Calculated properties

## MoMnIrGe (space group F-43m), +1% uniaxial deformation along [001]
DFT (LDA) results
volume: 13 Å³ per atom

## Ca2ZrO4 (space group I4/mmm)
DFT (LDA) results
formation energy: -3.4 eV per atom

## L12 Fe3Ge, uud spin arrangement
SCAN+rVV10 results
net magnetic moment: 0.8 μB per atom
measured: Fe3Ge (cubic, Pm-3m): saturation moment per atom 1.65 μB

## LuCoNiAs2 (space group P4/nmm), in the LaCoNiAs2 lattice
DFT-r2SCAN results
mean distance to the nearest neighbour: 2.539 Å
mean distance from the Lu site to its 18 nearest neighbours: 3.223 Å

## MgFePd6 (space group P4/mmm)
PBEsol+DMFT results
largest lasting moment of a d shell in the paramagnet: 2.934 μB
largest instantaneous moment of a d shell: 3.053 μB

## Sr4AgCu3 (space group Pmm2), +1% uniaxial strain along [100], other dimensions held
vdW-DF results
density of states within about 0.2 eV of the Fermi level: 0.547 states/eV per atom

## SiN2 (space group Pa-3), +1.2% uniaxial deformation along [001]
mBEEF results
volume: 7 Å³ per atom

## Cs2BaCd2Se4 (space group C2/m), in the Cs2BaCd2Te4 lattice
DFT-r2SCAN results
theoretical smallest direct gap: 1.822 eV